DFT results

Sc₆YLa [P6̄m2], neutral Sc vacancy (site 2 of 2), 24-atom cell; PBEsol; electronic density of states near the Fermi level (within about 0.4 eV) 1.654 states/eV per atom
ordered Sn₀.₈Ge₀.₂Te [C2/m], neutral Sn vacancy (site 2 of 2), 30-atom cell, from the pure elements; PBEsol (remark: doubtful); formation energy E_f 0.63 eV
NbTaN (112̄0) surface [P3̄m1], 9.3 Å film; r2SCAN; calculated band gap 0.00 eV
RhAuCuZn [F-43m], (110) surface, 10.6 Å film; HSE06; calculated band gap 0.00 eV
In₂Pd [Fm3̄m]; HSE06; calculated band gap 0.00 eV
Ti₆C₅ (110) surface [C2/m], 4.4 Å film; r2SCAN; electronic density of states near the Fermi level (within about 0.2 eV) 0.748 states/eV per atom
NiSr₂O₃Cl, (100)-cut slab, about 8 Å thick, with V for the outermost Ni; optPBE-vdW; CBM depth below vacuum 3.52 eV
Zr2RhPt3Si4 [P-4m2], Sc substituting for Zr, 1 in 8; HSE06 (remark: doubtful: it includes the strain energy of another functional's geometry); energy of substitution -0.15 eV
InSc₂Y₃N₆ [Cmmm]; LDA; harmonic average of the effective mass of holes over crystal directions 0.399 m_0
Y6AsN2S2 [C2/m], (110) surface, 5.3 Å film; HSE06; vacuum work function 3.00 eV
Mo3VS6Se2 [Cm], neutral Mo vacancy (next to 2 S and 4 Se), 24-atom cell; r2SCAN+D3(BJ) (remark: doubtful: the cell, or its vacuum, may be too small for this result); average outward movement of the atoms coordinating the defect site 0.015 angstrom; maximum displacement of a host atom from its unrelaxed position 0.486 angstrom
CuBaPS₄ (100) surface [I4̄], 10.1 Å film; PBEsol; E_vac − E_VBM 4.96 eV
Ca5MnSe6 [C2/m], Sb substituting for Se (site 2 of 2), 1 in 18; HSE06; calculated max. energy gap near EF 1.249 eV; net μ_spin per cell 14 μB; maximum local spin moment 4.565 μB
SnGe₃Se₃Te (010) surface [Cm], 10.1 Å film; r2SCAN; E_vac − E_VBM 4.97 eV
Cd₃PbSe₂Te₂ (010) surface [Amm2], 5.0 Å film; HSEsol; calculated minimum vertical band gap 1.787 eV
IrRh2NiAl4 [R-3m]; PBEsol; min. optical phonon freq. at Γ (imag. as negative) 126.0 cm⁻¹